DFT-r2SCAN gives Ba3Ga4Ge2 (space group C2/m) a shortest Ba–neighbor distance in the first coordination shell of 3.528 Å and a largest Ba–ligand distance in the first coordination shell of 3.636 Å.

DFT-r2SCAN predicts that Ba2CuAg3O4 (space group C2/m) has a shortest Ba–neighbor distance in the first coordination shell of 2.552 Å and a largest Ba–ligand distance in the first coordination shell of 2.967 Å.

DFT-HSE06 predicts that Ba2Sc2O5 (space group Pbam) (remark: doubtful: two programs disagree under PBEsol) has a shortest Ba–neighbor distance in the first coordination shell of 2.674 Å.

DFT-r2SCAN predicts that monoclinic Ba1 Ni2 Sn2 Sr1 (space group No. 8) (remark: doubtful) has a shortest Ba–neighbor distance in the first coordination shell of 2.975 Å and a largest Ba–ligand distance in the first coordination shell of 2.975 Å.

DFT-r2SCAN predicts that rhombohedral B2 Ba1 O6 Sc1 (space group No. 148) (+2% [1-100] uniaxial strain, lateral dimensions fixed) (remark: doubtful: the cell may not be fully relaxed) has a shortest Ba–neighbor distance in the first coordination shell of 2.952 Å.

DFT-HSE06 gives monoclinic Ba2 La1 Nb1 O6 (space group No. 12) a shortest Ba–neighbor distance in the first coordination shell of 2.687 Å and a largest Ba–ligand distance in the first coordination shell of 2.814 Å.

DFT-HSE06 predicts that Ba2BiTaO6 (space group C2/m) has a shortest Ba–neighbor distance in the first coordination shell of 2.686 Å and a largest Ba–ligand distance in the first coordination shell of 2.818 Å.

DFT-r2SCAN gives tetragonal Ba1 O6 Sr1 Ta1 Zr1 (space group No. 129) (shear strain of +2.25% between the [001] and [110] directions) (remark: doubtful: the cell may not be fully relaxed) a shortest Ba–neighbor distance in the first coordination shell of 2.902 Å.